| compound | symmetry | system | method | calculated E<sub>g</sub> [eV] | experimental value |
|---|---|---|---|---|---|
| Nb2FeGa3 | P63/mmc | (10-10) surface, 13.1 Å film | r²SCAN | 0.00 | - |
| lithium barium aluminum fluoride LiBaAlF<sub>6</sub> | P312 | (11-20) facet, t<sub>film</sub> = 10.3 Å | LDA | 5.98 | - |
| intermetallic La<sub>3</sub>Cu<sub>2</sub>Zn | P4/mmm | - | HISS | 0.00 | - |
| potassium tantalum oxide KTaO<sub>3</sub> | Amm2 | - | optB88-vdW | 2.05 | KTaO3 (perovskite): band gap 3.5 eV (indirect) |
| intermetallic SrPtAuSn<sub>2</sub>(1 0 0) slab | P4/nmm | t<sub>film</sub> = 9.4 Å | HSE06 | 0.00 | - |
| ordered TiTa<sub>0.5</sub>Nb<sub>1.5</sub>(1 0 0) slab | P-1 | t<sub>film</sub> = 10.4 Å | PBEsol | 0.00 | - |
| cadmium magnesium oxide CdMg<sub>5</sub>O<sub>6</sub> | Cm | - | rSCAN | 2.62 | - |
| scandium selenide ScSe | P6<sub>3</sub>/mmc | - | PBEsol | 0.00 | - |